Computed values

Crystal; Symmetry; System; Theory; Result
zinc-blende gallium arsenide; -; Zr_Ga center; r²SCAN; "distance from the Zr atom to its nearest neighbour, As (charge +1) 2.59 Å; displacement of the Zr atom from the lattice site (charge +1) 0.17 Å; distance from the Zr atom to its nearest neighbour, As (charge 0) 2.60 Å; displacement of the Zr atom from the lattice site (charge 0) 0.14 Å"
cubic boron arsenide; -; Zr_B center; HSE; "distance from the Zr atom to its nearest neighbour, As (charge +1) 2.40 Å; displacement of the Zr atom from the lattice site (charge +1) 1.04 Å; distance from the Zr atom to its nearest neighbour, As (charge 0) 2.41 Å; displacement of the Zr atom from the lattice site (charge 0) 1.28 Å"
zinc-blende aluminum arsenide; F-43m, cubic; Zr_Al center; HSE; "distance from the Zr atom to its nearest neighbour, As (charge +1) 2.56 Å; displacement of the Zr atom from the lattice site (charge +1) 0.12 Å"